Calculated properties

| Compound | Case | Method | Remark | q(EF = E_VBM), a-In3GaZn2O8 [e] | Equilibrium defect charge in the n-type limit, EF = EC of amorphous In3GaZn2O8 [e] |
|---|---|---|---|---|---|
| N_O near the a-HfO2/a-In3GaZn2O8 interface | 0.5 Å into the amorphous In3GaZn2O8 from interface 1 | HSE | one site in one model; shallow levels aren't counted; includes a wider rearrangement of the stack; a more oxidized form may be more stable | 5 | -1 |
| C on O's site near the interface of amorphous Al2O3 on amorphous In3GaZn2O8 | 5.3 Å into the amorphous In3GaZn2O8 from interface 1 | TASK | one site in one model; shallow levels aren't counted; includes a wider rearrangement of the stack | 6 | 4 |